Calculated properties

ZnB12O14(OH)10 in P21/c was studied in optB88-vdW, where its calculated minimum direct band gap equals 5.84 eV.